(110)-oriented MgAg2La surface (Fm-3m), 5.0 Å film by PBEsol -> E_surf 0.85 J/m^2
MgGeP2 (Pna21), (010) surface, 12.2 Å film by r2SCAN -> E_surf 0.70 J/m^2
La2FeO2S2 (C2/m), (010) surface, 5.8 Å film by PET-OMat-S (machine-learned potential) -> E_surf 0.93 J/m^2
(11-20)-oriented alpha-LiAlO2 surface, 11.2 Å film by rigid-ion Morse (force field) -> E_surf 2.64 J/m^2
(110)-oriented D03 Fe3Ga surface, 8.0 Å film by r2SCAN (remark: doubtful: it includes the strain energy of another functional's geometry) -> E_surf 1.81 J/m^2
(010)-oriented VTiSi2 surface (Cmmm), 8.4 Å film by PBEsol -> E_surf 1.52 J/m^2
CuNiTe2 (P-3m1), (10-10) surface, 14.3 Å film by PBE -> E_surf 0.40 J/m^2
(001)-oriented MoO2 surface (Fd-3m), 8.1 Å film by SevenNet-l3i5 (machine-learned potential) -> E_surf 0.77 J/m^2
(110)-oriented bct Sn surface (I4/mmm), 15.1 Å film by LDA (remark: doubtful) -> E_surf 0.51 J/m^2 [measured: Sn (I41/amd): mean surface energy = 0.68 J/m² (at the melting point)]
(010)-oriented Cu2NiSn surface (P21/m), 4.3 Å film by PBEsol -> E_surf 1.21 J/m^2
(010)-oriented ordered Hf0.5Ti0.5O2 surface (Pc), 15.8 Å film by LAK (remark: doubtful: it includes the strain energy of another functional's geometry) -> E_surf 0.94 J/m^2
(10-10)-oriented 2H-LiNbS2 surface (P63/mmc), 5.8 Å film by PBE (remark: doubtful: it includes the strain energy of another functional's geometry) -> E_surf 1.38 J/m^2